{"formula": "F in place of O at the 180° domain wall on (100) in polar orthorhombic (Pca21) HfO2", "case": "with the tetragonal pattern reversed and the polar layers in register, charge +1, defect at (0.25, 0.75, 0.25) of the non-polar parent's cell, 3-fold O site, one defect per 51 Å² of wall", "xc": "r²SCAN on r²SCAN+rVV10 geometries", "remark": "not checked against measurements; uncorrected for its images' field, which can attract the wall", "magnitude of ΔE between the domains on either side of the wall [eV]": 0.002}
{"formula": "Ir(111)-(2×2)-O (θ = 1/4, fcc sites)", "case": "O atom (bonded to H and C; donating an H bond to O) of intact adsorbed HCOOH, adsorbate coverage of 0.98 per nm²", "xc": "RPBE ΔSCF on r²SCAN+rVV10 geometries", "remark": "not checked against measurements", "O 1s BE shift (adsorbate-free surface WF added, ref. O bound to H and C in HCOOH gas) [eV]": -2.02}
{"formula": "amorphous phase of In-Ga-Zn-O with 1:3:2 cation stoichiometry", "case": "Ga atom (neighbours O at 1.80, 1.82, 1.86 and 2.00 Å; nearest metal Ga at 3.02 Å; 2.46 Å from the defect) at interstitial H (charge +1; as a hydroxyl; nearest metals Ga at 2.5 Å, Ga at 2.6 Å, In at 2.9 Å, In at 3.3 Å and Zn at 3.5 Å)", "xc": "r2SCAN", "remark": "not checked against measurements; a learned potential made the glass; without the cell's charged background, about 0.2 eV higher per unit of positive charge; with the core hole its sign may differ", "ΔEB(Ga 1s, initial state) with respect to the pristine-film Ga average [eV]": 0.59, "initial-state contribution to the Ga 1s binding energy shift, referenced to the same atom with no defect present [eV]": 0.68}
{"formula": "titanium tin carbide MAX phase", "xc": "r²SCAN+SOC + Boltzmann transport", "remark": "the same calculation in r2SCAN missed its lab check", "phonon-limited electrical resistivity along a at 295 K [uOhm cm]": 11.1, "c-axis phonon-limited resistivity at 295 K [uOhm cm]": 28.8, "ρph,avg at 295 K (average over directions) [uOhm cm]": 14.0}
{"formula": "AlN (0001) face covered with adsorbed hydrogen", "case": "reaction CH3(g) + H* → CH4(g) (abstraction by a radical) at a surface Al atom, 3/4 ML H, 1.00 nm² supercell", "xc": "rev-vdW-DF2//r²SCAN+rVV10", "remark": "r2SCAN+rVV10 missed its lab check on barriers", "energy barrier measured from the adsorbed state [eV]": 0.34, "energy of the transition state above the separated reactants [eV]": -0.69, "Ea,rev (from adsorbed products) [eV]": 0.87, "ΔE‡_overall, largest rise from any state to a subsequent one, desorption step included [eV]": 0.46}
{"formula": "2 QL α-In₂Se₃ film (AbBcA BaCcB from bottom to top, four-coordinate sides on the outside)", "case": "1 GPa pressure applied perpendicular to the layers, first letter is the lowest site, anion sites in capitals", "xc": "optB86b-vdW", "remark": "not checked against measurements; a layer's own planes slip at some shifts, so it may keep its form only by symmetry", "electrostatic potential jump from the vacuum below to the vacuum above [mV]": 40.3, "frequency of the shearing vibration between rigid layers [cm-1]": 15.7, "interlayer breathing mode of rigid layers [cm-1]": 27.1, "difference in mean electrostatic potential at the atomic sites (upper layer minus lower) [mV]": 40.6}
{"formula": "the reaction CHCHCHCHC* → CHCCHCHC* + H* on Ru(10-11)", "xc": "rev-vdW-DF2", "remark": "not checked against measurements", "ΔrE for separately adsorbed species [eV]": -0.10}
{"formula": "aqueous reaction Si(OH)3(N(CH3)2) + H3PO4 → CH3(NHCH3) + Si(OH)3(OP(O)(OH)2)", "case": "1 M undissociated species in pure water, implicit solvent only", "xc": "ωB97M-V/SMD//B3LYP-D4", "remark": "checked against only a few measurements", "ΔG_rxn at 25 °C [kJ/mol]": -55.3, "ΔrE (electronic) [kJ/mol]": -61.1}
{"formula": "c-boron nitride", "case": "Cl substituting for N, chemical potentials referenced to the elemental phases", "xc": "rev-vdW-DF2 with HSE06 band edges", "remark": "not converged with the cell's size; an unsure finite-size correction; not checked against measurements", "defect formation energy at mid-gap [eV]": 9.14, "lowest-formation-energy charge state at midgap [e]": 2}
{"formula": "gaseous PtS2⁻", "case": "doublet, anion of: platinum disulfide", "xc": "ωB97X-D3(BJ)", "zero-point vibrational energy (ZPVE) [eV]": 0.060}
{"formula": "monoclinic Bi₇Cu₄S₁₂", "sg": "C2/m, #12", "case": "relaxed using the r2SCAN functional, b the shortest axis and a the longest", "xc": "r²SCAN+SOC + Boltzmann transport with a constant mean free path", "remark": "the same calculation in r2SCAN missed its lab check; so anisotropic that a polycrystal's value can lie far from the mean", "apparent charge-carrier density from the modulus of the mean Hall constant at 295 K [×10²² cm⁻³]": 0.122, "μ_Hall/ℓ (T = 295 K, MFP ℓ in nm) [cm²/(V s)]": 5.46}
{"formula": "amorphous phase of In-Ga-Zn-O with 1:3:6 cation stoichiometry", "case": "Zn atom (neighbours O at 1.95, 2.00, 2.05 and 2.29 Å; nearest metal Ga at 2.75 Å; 1.85 Å from the defect) at an O vacancy (charge +1; the missing O was bonded to 1 Ga and 3 Zn; nearest metals Ga at 1.8 Å, Zn at 1.9 Å, Zn at 2.1 Å, Zn at 2.6 Å and Ga at 3.1 Å)", "xc": "r2SCAN", "remark": "a learned potential made the glass; this form is never the stable one in HSE06", "l = 0 component of the spin population in the atom's PAW augmentation sphere [electrons]": 0.050, "l = 1 projected spin population in the atom's PAW augmentation sphere [electrons]": 0.043, "d contribution to the atomic spin moment inside the PAW sphere [electrons]": 0.007}